Simulation summary

At the DFT-LDA level, TaCo [R-3m, no. 166] shows a DOS within ~0.2 eV of E<sub>F</sub> of 1.578 states/eV per atom, a Fermi-surface average of v<sub>F</sub> of 2.939 10⁵ m/s, a spin polarization P close to the Fermi level of -13.87 % and a largest single-site spin moment (m<sub>max</sub>) of 0.597 μB.
According to r2SCAN+SOC, Nb3W5 [Im-3m] (-1.2% biaxial strain in the (001) plane) has a DOS within ~0.2 eV of E<sub>F</sub> of 0.442 states/eV per atom.